Simulation summary

## alpha-molybdenum trioxide, 2D form, 1 layer
rev-vdW-DF2 results
mean distance to the nearest neighbour: 1.769 Å
height between the outermost atoms: 6.321 Å
lattice constant a: 3.688 Å
lattice constant b: 3.876 Å

## cubic TaNbCo4 (#216), substitutional Mn impurity at the Co site (Mn_Co), 1 in 16
TPSS results
density of states within about 0.4 eV of the Fermi level: 1.431 states/eV per atom
spin polarisation near the Fermi level: -9.20 %
largest spin moment on one atom: 1.861 μB

## trigonal InGa3Se3S (#156)
SevenNet-0+D3(BJ) (machine-learned potential) results
elastic constant C44: 7.12 GPa

## orthorhombic HfPtGe2(100) surface (#31), 3.8 Å film
BLYP results
ionization potential: 3.88 eV